ordered Zr0.25Ti0.75O2 [Cm] by DFT (PBEsol) -> harmonic average of the effective mass of holes over crystal directions 2.729 m0
GdYN2 [P-6m2], P = 10 GPa by revPBE -> total magnetic moment per atom 1.75 μB/atom